DFT results

At the PBEsol ΔSCF on r²SCAN+rVV10 geometries level, a surface Hf atom (bonded to 6 O, and to Cl of the adsorbate; 1.3 Å below the adsorbate-free surface's top heavy atom; one of 2 alike) beside intact adsorbed BCl3 on bare monoclinic-phase HfO2 (-111) substrate (coverage = 0.76/nm2) (remark: its lab check passed, but had no case like this; its calibration, in a metal, may not carry over; less sure for a transition metal in a compound) shows a BE(Hf 4f7/2) relative to E_vac of the surface prior to adsorption (single-line experimental calibration) of 21.34 eV. According to r²SCAN ΔSCF on r²SCAN+rVV10 geometries, a Hf atom (bonded to 4 O) of gaseous tetraethoxohafnium (Hf(OEt)4) (isolated-molecule calculation) (remark: its lab check passed, but lacked some of these elements; its calibration, in a metal, may not carry over; less sure for a transition metal in a compound) has a Hf 4f7/2 binding energy (referenced to the vacuum level, calibrated to one measured line) of 21.35 eV. According to r²SCAN ΔSCF on r²SCAN+rVV10 geometries, a Hf atom (bonded to 4 Br, and to 2 O of the surface) of intact adsorbed HfBr4 on OH-terminated amorphous SiO2 (4.1 OH nm⁻²) (coverage = 0.69/nm2) (remark: its lab check passed, but had no case like this; one small patch, and a learned potential made the glass; the surface is metastable, as it has a lower form; its calibration, in a metal, may not carry over; less sure for a transition metal in a compound) has a BE(Hf 4f7/2) relative to E_vac of the surface prior to adsorption (single-line experimental calibration) of 22.90 eV. At the PBEsol ΔSCF on r²SCAN+rVV10 geometries level, a Hf atom (bonded to 4 I, and to 3 O of the surface) of intact adsorbed HfI4 on (0001)-oriented 4H-SiC with a single OH attached to every outermost silicon atom (coverage = 1.02/nm2) (remark: its lab check passed, but had no case like this; an idealized termination; its calibration, in a metal, may not carry over; less sure for a transition metal in a compound) shows a BE(Hf 4f7/2) relative to E_vac of the surface prior to adsorption (single-line experimental calibration) of 21.33 eV.